Benchmark for TbIr2Ge2 (P4/nmm)

Lattice constant a: calculated: DFT (PBEsol) 4.171 Å | lab: 4.144 Å
Lattice constant c: calculated: DFT (PBEsol) 10.06 Å | lab: 10.222 Å